Relaxed structures from a DFT study of Cl at the (10-13)[1-210] symmetric tilt grain boundary in hcp Ru

They can include metastable forms and reference structures, such as a clean host or a free molecule. Learned potentials proposed many of the starting structures, and made any amorphous part.

A bicrystal and its third vector (ClRu131), relaxed in r2SCAN:
132
Lattice="8.1123 0 0 4.0562 8.2173 -0.0043 -0.0001 -0.014 26.9651" pbc="T T T"
Ru 2.029 3.546 0
Ru 4.732 3.546 0
Ru 4.733 7.32 -0.001
Ru 7.436 7.319 0.002
Ru 10.14 7.32 -0.001
Ru 2.03 1.068 1.259
Ru 4.731 1.068 1.259
Ru 7.436 1.069 1.258
Ru 3.38 5.48 1.336
Ru 6.086 5.484 1.334
Ru 8.787 5.484 1.334
Ru 3.38 3.08 2.323
Ru 6.084 3.078 2.327
Ru 8.789 3.078 2.327
Ru 4.731 7.54 2.618
Ru 7.436 7.539 2.619
Ru 10.142 7.54 2.618
Ru 4.731 5.098 3.572
Ru 7.436 5.096 3.576
Ru 10.142 5.098 3.572
Ru 2.028 1.344 3.841
Ru 4.732 1.344 3.841
Ru 7.436 1.345 3.842
Ru 6.082 7.1 4.817
Ru 8.791 7.1 4.817
Ru 11.493 7.101 4.822
Ru 3.38 3.327 5.017
Ru 6.085 3.338 5
Ru 8.788 3.338 5
Ru 0.675 0.884 6.043
Ru 3.38 0.886 6.038
Ru 6.085 0.884 6.043
Ru 4.732 5.328 6.226
Ru 7.436 5.327 6.228
Ru 10.141 5.328 6.226
Ru 2.03 2.892 7.247
Ru 4.73 2.892 7.247
Ru 7.436 2.89 7.243
Ru 6.085 7.323 7.443
Ru 8.787 7.322 7.443
Ru 11.493 7.321 7.454
Ru 3.38 4.878 8.481
Ru 6.082 4.882 8.47
Ru 8.791 4.882 8.47
Ru 0.682 1.116 8.655
Ru 3.38 1.109 8.672
Ru 6.079 1.116 8.655
Ru 4.745 6.883 9.647
Ru 7.436 6.904 9.628
Ru 10.128 6.883 9.647
Ru 2.017 3.121 9.901
Ru 4.743 3.121 9.9
Ru 7.436 3.121 9.897
Ru 2.025 0.691 10.847
Ru 4.736 0.691 10.846
Ru 7.437 0.701 10.839
Ru 6.039 5.087 11.132
Ru 8.835 5.087 11.131
Ru 3.38 5.112 11.157
Ru 6.083 2.701 12.148
Ru 8.789 2.701 12.148
Ru 3.38 2.677 12.153
Ru 4.636 7.133 12.226
Ru 10.237 7.133 12.225
Cl 7.436 6.604 12.412
Ru 1.994 0.915 13.512
Ru 4.767 0.915 13.512
Ru 7.437 0.876 13.475
Ru 7.436 4.533 13.545
Ru 4.727 4.644 13.499
Ru 10.146 4.644 13.499
Ru 4.751 7.116 14.73
Ru 7.436 7.142 14.74
Ru 10.122 7.116 14.731
Ru 3.38 2.698 14.823
Ru 6.068 2.687 14.828
Ru 8.805 2.687 14.828
Ru 3.38 5.109 15.813
Ru 6.075 5.099 15.821
Ru 8.798 5.099 15.821
Ru 2.027 0.647 16.102
Ru 4.734 0.647 16.102
Ru 7.436 0.643 16.108
Ru 2.028 3.093 17.077
Ru 4.732 3.093 17.077
Ru 7.436 3.084 17.059
Ru 4.729 6.848 17.327
Ru 7.436 6.844 17.298
Ru 10.143 6.848 17.327
Ru 0.68 1.086 18.307
Ru 3.38 1.092 18.309
Ru 6.08 1.086 18.307
Ru 3.38 4.856 18.495
Ru 6.087 4.85 18.487
Ru 8.786 4.85 18.487
Ru 6.088 7.295 19.515
Ru 8.784 7.295 19.515
Ru 11.492 7.296 19.52
Ru 2.027 2.862 19.72
Ru 4.733 2.862 19.72
Ru 7.436 2.861 19.722
Ru 4.734 5.302 20.738
Ru 7.436 5.298 20.733
Ru 10.139 5.302 20.738
Ru 0.675 0.862 20.932
Ru 3.38 0.862 20.932
Ru 6.085 0.862 20.932
Ru 3.38 3.308 21.963
Ru 6.084 3.307 21.964
Ru 8.789 3.307 21.963
Ru 6.084 7.072 22.143
Ru 8.788 7.072 22.143
Ru 11.492 7.072 22.146
Ru 2.028 1.312 23.124
Ru 4.732 1.312 23.124
Ru 7.436 1.313 23.124
Ru 4.733 5.069 23.389
Ru 7.436 5.068 23.391
Ru 10.139 5.069 23.389
Ru 4.733 7.511 24.347
Ru 7.436 7.51 24.344
Ru 10.14 7.511 24.347
Ru 3.38 3.05 24.638
Ru 6.084 3.052 24.641
Ru 8.788 3.052 24.641
Ru 3.38 5.456 25.633
Ru 6.083 5.455 25.635
Ru 8.789 5.455 25.635
Ru 2.029 1.04 25.709
Ru 4.731 1.04 25.709
Ru 7.436 1.04 25.709
Ru 7.436 3.533 26.96

A bicrystal and its third vector (ClRu87), relaxed in r2SCAN:
88
Lattice="5.4082 0 -0.0002 1.352 8.2173 -0.0072 -0.001 -0.0234 26.9665" pbc="T T T"
Ru 2.03 3.55 -0.002
Ru 4.731 3.549 0
Ru 2.032 7.326 0
Ru 4.733 7.323 0.001
Ru 2.03 1.074 1.258
Ru 4.734 1.075 1.257
Ru 3.382 5.485 1.336
Ru 6.086 5.488 1.331
Ru 0.677 3.083 2.329
Ru 3.383 3.086 2.326
Ru 2.028 7.544 2.619
Ru 4.734 7.545 2.619
Ru 2.031 5.101 3.572
Ru 4.734 5.104 3.573
Ru 2.028 1.349 3.84
Ru 4.735 1.348 3.842
Ru 3.381 7.104 4.815
Ru 6.089 7.105 4.818
Ru 0.677 3.345 4.997
Ru 3.382 3.332 5.017
Ru 3.383 0.891 6.033
Ru 0.678 0.886 6.051
Ru 2.031 5.332 6.225
Ru 4.731 5.334 6.228
Ru 2.032 2.897 7.246
Ru 4.734 2.895 7.246
Ru 3.381 7.325 7.443
Ru 6.086 7.328 7.447
Ru 3.376 4.881 8.482
Ru 6.093 4.891 8.466
Ru 0.676 1.119 8.663
Ru 3.382 1.115 8.662
Ru 2.034 6.889 9.646
Ru 4.731 6.904 9.623
Ru 2.031 3.128 9.903
Ru 4.733 3.128 9.894
Ru 2.054 0.699 10.847
Ru 4.705 0.703 10.846
Ru 3.34 5.077 11.144
Ru 6.127 5.094 11.129
Ru 0.689 2.697 12.148
Ru 3.371 2.659 12.155
Ru 2.022 7.239 12.189
Cl 4.734 6.539 12.396
Ru 1.98 0.887 13.513
Ru 4.779 0.898 13.503
Ru 2.029 4.637 13.521
Ru 4.729 4.512 13.563
Ru 2.027 7.11 14.729
Ru 4.734 7.126 14.734
Ru 0.687 2.662 14.823
Ru 3.369 2.684 14.845
Ru 3.369 5.083 15.828
Ru 6.091 5.087 15.828
Ru 2.026 0.625 16.11
Ru 4.733 0.636 16.103
Ru 2.028 3.074 17.076
Ru 4.728 3.075 17.078
Ru 2.026 6.836 17.332
Ru 4.731 6.833 17.299
Ru 0.673 1.071 18.308
Ru 3.38 1.077 18.314
Ru 3.381 4.84 18.498
Ru 6.081 4.837 18.492
Ru 3.382 7.278 19.518
Ru 6.078 7.279 19.519
Ru 2.026 2.847 19.723
Ru 4.732 2.847 19.724
Ru 2.027 5.287 20.738
Ru 4.731 5.287 20.742
Ru 0.676 0.848 20.936
Ru 3.379 0.846 20.934
Ru 0.675 3.293 21.964
Ru 3.379 3.294 21.969
Ru 3.378 7.06 22.149
Ru 6.084 7.056 22.145
Ru 2.028 1.296 23.127
Ru 4.73 1.297 23.126
Ru 2.026 5.053 23.392
Ru 4.733 5.052 23.394
Ru 2.026 7.495 24.349
Ru 4.731 7.496 24.347
Ru 0.675 3.038 24.641
Ru 3.38 3.039 24.642
Ru 3.379 5.442 25.637
Ru 6.084 5.439 25.638
Ru 2.026 1.025 25.711
Ru 4.731 1.027 25.711
